V<sub>5</sub>Sb<sub>4</sub> (vanadium antimonide) (I4/m) was studied in GGA-PBEsol, where its density of states within about 0.2 eV of the Fermi energy equals 0.651 states/eV per atom.
MnB<sub>2</sub> (manganese boride) (R-3m) was studied in GGA-PBEsol, where its density of states within about 0.2 eV of the Fermi energy equals 0.595 states/eV per atom.
the Sr-Mg-Pt-Sn compound SrMgPt<sub>4</sub>Sn<sub>2</sub> (R-3m) (+1% uniaxial deformation along [0001]) was studied in DFT-LDA, where its density of states within about 0.2 eV of the Fermi energy equals 0.357 states/eV per atom.
Within r2SCAN+rVV10, Pd<sub>2</sub>Se<sub>3</sub> (palladium selenide) (R-3m) is found to have a density of states within about 0.2 eV of the Fermi energy of 0.312 states/eV per atom.
Within DFT-LDA, Sr<sub>2</sub>IrCoSi<sub>2</sub> (strontium iridium cobalt silicide) (P-4m2) is found to have a density of states within about 0.2 eV of the Fermi energy of 0.525 states/eV per atom.
TaTiSe<sub>4</sub> (tantalum titanium selenide) (P2/m) was studied in DFT-LDA, where its density of states within about 0.2 eV of the Fermi energy equals 0.481 states/eV per atom.
the Co-Ni compound Co<sub>4</sub>Ni (Immm) ((100) biaxial strain, ε<sub>∥</sub> = +1.6%, ε<sub>⊥</sub> = 0) was studied in GGA-PBEsol, where its density of states within about 0.2 eV of the Fermi energy equals 1.140 states/eV per atom, its near-E<sub>F</sub> spin polarization equals -73.68 %, its largest single-site spin moment (m<sub>max</sub>) equals 1.656 μB, its energy relative to the unstrained structure equals 8.735 meV/atom and its average in-plane normal stress (+ tensile, − compressive) equals 8.266 GPa.
Within GGA-PBEsol, Cd2WVN4 (P-6m2) is found to have a density of states within about 0.2 eV of the Fermi energy of 0.319 states/eV per atom, a near-E<sub>F</sub> spin polarization of -50.68 % and a largest single-site spin moment (m<sub>max</sub>) of 0.400 μB.
the Ta-Cu compound Ta<sub>9</sub>Cu (Cmmm) (under 1.5 GPa pressure) was studied in r²SCAN, where its density of states within about 0.2 eV of the Fermi energy equals 1.183 states/eV per atom.
Within HSE, UAsTe (I4/mmm) is found to have a density of states within about 0.2 eV of the Fermi energy of 0.442 states/eV per atom, a near-E<sub>F</sub> spin polarization of 69.46 % and a largest single-site spin moment (m<sub>max</sub>) of 2.370 μB. In experiments on it, the ordered moment is 1.29 μB (for U, neutron diffraction).
Within optB88-vdW, ordered Ge<sub>0.8</sub>Si<sub>0.2</sub>C (R3m) is found to have a density of states within about 0.2 eV of the Fermi energy of 0.155 states/eV per atom.
UFe4C4 (#87) was studied in GGA-PBEsol, where its density of states within about 0.2 eV of the Fermi energy equals 0.979 states/eV per atom, its near-E<sub>F</sub> spin polarization equals 28.46 % and its largest single-site spin moment (m<sub>max</sub>) equals 0.752 μB.